DFT results

Calculations on InSb$_4$Te$_7$ (P$\bar{3}$m1, no. 164) with r²SCAN+rVV10 yield a net moment of 0.00 μB per atom.

Calculations on MoB$_2$O$_6$ (Pmn2$_1$, no. 31) with r2SCAN yield a volume of 12.3 Å³ per atom.